Computed values

Task: estimate the HSE06 result for Ga on Al's site near the interface of Al2O3 on Al0.25Ga0.75N(0001) (1.2 Å into the amorphous Al2O3 from interface 2, the N face, (000-1), of Al0.25Ga0.75N against Al2O3, at a site bonded to 1 N + 4 O, Fermi level at the VBM of Al0.25Ga0.75N, against α-Ga and fcc Al) (remark: one site in one model; a hybrid's energy for a metal is a doubtful reference; not checked against measurements).
Answer: formation energy of the +1 charge state 2.36 eV and formation energy of the 0 charge state 2.64 eV

Q: What does r2SCAN+rVV10 give for the band of the O-Si stretch of SiH3 bonded to O (mixed with the antisymmetric deformation of SiH3 bonded to O; skeletal bend at Al bonded to six O; one mode per cell) at the reacting site after the step O-H* + SiH3(NSi2H6) → O-SiH3* + disilazane on hydroxyl-covered (0001) face of alpha-Al$_2$O$_3$ with 15.3 bridged OH groups/nm² (1.4 nm² supercell) (remark: the product may have lower forms)?
A: The participation of the named motion in the band is 58 %.